the reaction O3* → O2* + O* on Rh(111) was studied in harmonic transition-state theory on RPBE//rev-vdW-DF2 (remark: it probably has a faster way to split; no saddle, as the path falls straight to the products; a reactant or product has no intact minimum), where its log10 of the reverse reaction rate per site in s⁻¹ at unit coverages and 300 °C equals -7.5.
the elementary step CpAl(N(CH3)2)2* → CpAl(N(CH3)2)* + N(CH3)2* over CoAl(110) with mixed Al/Co termination was studied in harmonic transition-state theory on optB88-vdW//rev-vdW-DF2 (remark: the same calculation in rev-vdW-DF2 missed its lab check on barriers), where its log10 of the reverse reaction rate per site in s⁻¹ at unit coverages and 300 °C equals 6.7 and its log₁₀ of the surface reaction probability per collision from the gas phase at 300 °C equals 0.0.
the reaction MoCp(CO)2* → Mo(CO)2* + (Cp)* on Mo(110) precovered with 11.4 O per nm² (cell cross-section 1.75 nm^2) was studied in harmonic transition-state theory on optB88-vdW//rev-vdW-DF2 (remark: the same calculation in rev-vdW-DF2 missed its lab check on clean surfaces' barriers; the layer rearranges into a higher form than its reference, and a lower one may exist; the layer has a lower arrangement that the search missed; the barrier may be far too high, as the path may not begin at the reactant's lowest pose), where its log10 of the reverse reaction rate per site in s⁻¹ at unit coverages and 300 °C equals -4.3.
the bond-breaking step that turns adsorbed SiI3CH2CHCH2 into adsorbed SiI2CH2CHCH2 plus iodine adatom on Co/Si-terminated CoSi(100) was studied in harmonic transition-state theory on r2SCAN+rVV10//rev-vdW-DF2 (remark: the same calculation in rev-vdW-DF2 missed its lab check on barriers; a pose with a barely broken bond is lower; the slab's lower magnetic state isn't used), where its log10 of the reverse reaction rate per site in s⁻¹ at unit coverages and 300 °C equals -3.4.
Within harmonic transition-state theory on RPBE//rev-vdW-DF2, Cu(CH3CH(CH2)CH3)* → Cu* + CH3CH(CH2)CH3* on θ-CuAl2(001) (Al termination) (remark: the surface itself rearranges) is found to have a log10 of the reverse reaction rate per site in s⁻¹ at unit coverages and 300 °C of 8.6.
Within harmonic transition-state theory on r2SCAN+rVV10//rev-vdW-DF2, the reaction Ta(NH2)F5* → Ta(NH2)F4* + F* on N-terminated ε-TaN(10-11) (remark: the same calculation in rev-vdW-DF2 missed its lab check on barriers; the path may not begin at the reactant's pose; the saddle is mainly another motion than the bond's breaking) is found to have a log10 of the reverse reaction rate per site in s⁻¹ at unit coverages and 300 °C of -2.4.
Within harmonic transition-state theory on optB88-vdW//rev-vdW-DF2, the reaction SiH3SiH2SiH2* → SiH3SiH2* + SiH2* on Si-terminated CoSi2(111) (remark: the same calculation in rev-vdW-DF2 missed its lab check on barriers; a bond is so stretched that an adsorbate may be little more than its pieces) is found to have a log10 of the reverse reaction rate per site in s⁻¹ at unit coverages and 300 °C of 3.9.
Ti(CH3)Br3(ads) → TiBr3(ads) + CH3(ads) on γ-TiAl(110) with Al termination was studied in harmonic transition-state theory on r2SCAN+rVV10//rev-vdW-DF2 (remark: the same calculation in rev-vdW-DF2 missed its lab check on barriers; the energy of spin polarization is rev-vdW-DF2's; the slab's lower magnetic state isn't used), where its log10 of the reverse reaction rate per site in s⁻¹ at unit coverages and 300 °C equals 10.1.
Within harmonic transition-state theory on RPBE//rev-vdW-DF2, SiBr2I2_ads → SiBr2I_ads + I_ads on silicon-terminated TiSi2(111) with the C54 structure is found to have a log10 of the reverse reaction rate per site in s⁻¹ at unit coverages and 300 °C of 1.4 and a log₁₀ of the surface reaction probability per collision from the gas phase at 300 °C of -10.9.
Within harmonic transition-state theory on optB88-vdW//rev-vdW-DF2, the reaction TiCpCl3* → Ti(cyclo[CCHCHCHCH])Cl3* + H* on Si-terminated TiSi(210) (axes b < c < a) (remark: the same calculation in rev-vdW-DF2 missed its lab check on barriers; a bond is so stretched that an adsorbate may be little more than its pieces; the barrier may be too low, as DFT didn't follow the whole path) is found to have a log10 of the reverse reaction rate per site in s⁻¹ at unit coverages and 300 °C of 1.8.
the reaction Hacac* → acac* + H* on Ru/Si-terminated CsCl-type RuSi(110) (Hacac: acetylacetone (enol), acac: acetylacetonate) was studied in harmonic transition-state theory on RPBE//rev-vdW-DF2, where its log10 of the reverse reaction rate per site in s⁻¹ at unit coverages and 300 °C equals 8.3 and its log₁₀ of the surface reaction probability per collision from the gas phase at 300 °C equals -14.6.
Within harmonic transition-state theory on optB88-vdW//rev-vdW-DF2, the reaction MoCp2* → Mo(Cp)* + (Cp)* on Si-terminated tetragonal MoSi2(112) (remark: the same calculation in rev-vdW-DF2 missed its lab check on barriers; the surface itself rearranges; the saddle is mainly another motion than the bond's breaking) is found to have a log10 of the reverse reaction rate per site in s⁻¹ at unit coverages and 300 °C of -4.2.
the bond-breaking step that turns adsorbed AlHI into adsorbed AlI plus hydrogen adatom on Al/Ir-terminated IrAl(110) was studied in harmonic transition-state theory on RPBE//rev-vdW-DF2, where its log10 of the reverse reaction rate per site in s⁻¹ at unit coverages and 300 °C equals 10.9.
N2H4* → 2 NH2* on NH-precovered Ir(111) (7.8 NH/nm²) (cell cross-section 1.03 nm^2) was studied in harmonic transition-state theory on optB88-vdW//rev-vdW-DF2 (remark: the same calculation in rev-vdW-DF2 missed its lab check on clean surfaces' barriers; the barrier may be too high, as the path starts above the reactants' lowest state; the layer rearranges into a higher form than its reference, and a lower one may exist), where its log10 of the reverse reaction rate per site in s⁻¹ at unit coverages and 300 °C equals -0.7.
Within harmonic transition-state theory on optB88-vdW//rev-vdW-DF2, *AlBrI → *AlBr + *I on Al3Ta(110) (Al-terminated) (remark: the same calculation in rev-vdW-DF2 missed its lab check on barriers; the surface itself rearranges) is found to have a log10 of the reverse reaction rate per site in s⁻¹ at unit coverages and 300 °C of 10.9.
Within harmonic transition-state theory on optB88-vdW//rev-vdW-DF2, the F-transfer step from adsorbed SiH3F to the Ru(0001) surface, SiH3F* → SiH3* + F* (remark: the same calculation in rev-vdW-DF2 missed its lab check on barriers; it probably has a faster way to split; only an estimate, as no saddle converged; a reactant or product has no intact minimum) is found to have a log10 of the reverse reaction rate per site in s⁻¹ at unit coverages and 300 °C of 8.2.
Within harmonic transition-state theory on RPBE//rev-vdW-DF2, the reaction BC* → B* + C* on Si-terminated TaSi2(10-12) (remark: the surface itself rearranges) is found to have a log10 of the reverse reaction rate per site in s⁻¹ at unit coverages and 300 °C of 4.6.
Within harmonic transition-state theory on RPBE//rev-vdW-DF2, the reaction SiCl3I* → SiCl2I* + Cl* on Si-terminated NbSi2(10-12) (remark: further bonds break past the saddle) is found to have a log10 of the reverse reaction rate per site in s⁻¹ at unit coverages and 300 °C of -0.6 and a log₁₀ of the surface reaction probability per collision from the gas phase at 300 °C of -12.0.
Within harmonic transition-state theory on r2SCAN+rVV10//rev-vdW-DF2, the elementary step PF* → F* + P* on the Ni-terminated (100) surface of δ-phase Ni2Si in the b < a < c axis setting (remark: the same calculation in rev-vdW-DF2 missed its lab check on barriers; the surface itself rearranges) is found to have a log10 of the reverse reaction rate per site in s⁻¹ at unit coverages and 300 °C of 1.7.
Within harmonic transition-state theory on optB88-vdW//rev-vdW-DF2, CoH(PF3)* → CoH* + PF3* on Co(0001) (remark: the same calculation in rev-vdW-DF2 missed its lab check on barriers) is found to have a log10 of the reverse reaction rate per site in s⁻¹ at unit coverages and 300 °C of 9.1.
the decomposition of surface-bound CHCHC to surface-bound CHC and CH on silicon-terminated tetragonal WSi2(112) was studied in harmonic transition-state theory on r2SCAN+rVV10//rev-vdW-DF2 (remark: the same calculation in rev-vdW-DF2 missed its lab check on barriers; the surface itself rearranges; a much lower path may exist), where its log10 of the reverse reaction rate per site in s⁻¹ at unit coverages and 300 °C equals -7.9.
Within harmonic transition-state theory on r2SCAN+rVV10//rev-vdW-DF2, the surface reaction Mo(NH)I3(ads) → MoI3(ads) + NH(ads) on Mo/N-terminated β-Mo2N(001) (remark: the same calculation in rev-vdW-DF2 missed its lab check on barriers; only an estimate, as no saddle converged) is found to have a log10 of the reverse reaction rate per site in s⁻¹ at unit coverages and 300 °C of 8.7.
Within harmonic transition-state theory on RPBE//rev-vdW-DF2, the reaction Al(CH3)2* + TiI4* → Al(CH3)2I* + TiI3* on Al-terminated Al3Ti(110) (remark: an adsorbate has partly split; the saddle is only one stage's, and another may be higher; DFT didn't follow the whole path; further bonds break past the saddle) is found to have a log10 of the reverse reaction rate per site in s⁻¹ at unit coverages and 300 °C of 8.5.
Within harmonic transition-state theory on RPBE//rev-vdW-DF2, the PtSi(011) surface reaction cyclo[CH2CH2CH2CH2CH2CH2CH2CH2]* → cyclo[CH2CH2CH2CH2CH2CH2CH2CH]* + H* (silicon termination, unit cell with b < a < c) is found to have a log10 of the reverse reaction rate per site in s⁻¹ at unit coverages and 300 °C of -6.7 and a log₁₀ of the surface reaction probability per collision from the gas phase at 300 °C of -19.1.
Within harmonic transition-state theory on r2SCAN+rVV10//rev-vdW-DF2, the reaction of adsorbed HF with adsorbed O to form adsorbed OH and adsorbed F on copper (111) (remark: the same calculation in rev-vdW-DF2 missed its lab check on barriers) is found to have a log10 of the reverse reaction rate per site in s⁻¹ at unit coverages and 300 °C of 5.3.
Within harmonic transition-state theory on r2SCAN+rVV10//rev-vdW-DF2, the reaction Ni(tmeda)Cl2* + AlCl3* → Ni(tmeda)Cl* + AlCl4* on Al/Ni-terminated NiAl(110) (tmeda: tetramethylethylenediamine) (remark: the same calculation in rev-vdW-DF2 missed its lab check on barriers; the path may rise further; only an estimate, as no saddle converged; further bonds break past the saddle) is found to have a log10 of the reverse reaction rate per site in s⁻¹ at unit coverages and 300 °C of 7.1.
the reaction SiI2N(C(CH3)(NCH3))(CH3)* → Me-amd* + SiI2* on Ni/Si-terminated NiSi(111) (Me-amd: N,N'-dimethylacetamidinate) was studied in harmonic transition-state theory on rev-vdW-DF2 (remark: this method missed its lab check on barriers; the surface itself rearranges; a bond is so stretched that an adsorbate may be little more than its pieces; only an estimate, as no saddle converged), where its log10 of the reverse reaction rate per site in s⁻¹ at unit coverages and 300 °C equals 4.7.